With anisotropic Eliashberg theory in r²SCAN, we obtain for MoAl4 [Cm] a r2SCAN superconducting critical temperature from the anisotropic Eliashberg equations with any spin–orbit coupling (SOC) correction applied of 0.6 K.

With r²SCAN+rVV10, we obtain for a (101)-oriented surface of Ag3PSe4 [Pmn21] a surface energy of 0.38 J/m².

With r2SCAN, we obtain for BaCrTeO6 [C2] a phonon MFP at 50% of cumulative κ_L at 300 K from the Boltzmann transport equation with r2SCAN of 16.9 nm and a proportion of heat-carrying phonon scattering due to four-phonon interactions in an r2SCAN BTE calculation at 300 K of 5.3 %.

Calculations on MgHgO2 [R-3m] with HSE06 yield a phonon thermal conductivity along a at 300 K from the BTE with HSE06 force constants of 13.52 W/m-K, a BTE-calculated LTC along the b axis at 300 K using HSE06 of 13.52 W/m-K, a lattice thermal cond. κ_latt ∥ c (T = 300 K, HSE06, Boltzmann eq.) of 25.85 W/m-K, a phonon mean-free-path at a normalised accumulated thermal conductivity of 0.5 at 300 K (Peierls–Boltzmann equation, HSE06) of 37.2 nm, an isotropic average of κ_l at 300 K in the absence of isotopic disorder (HSE06 Boltzmann transport calculation) of 17.94 W/m-K and a Γ_4ph/Γ_total of heat-carrying modes (300 K, BTE, HSE06) of 7.5 %.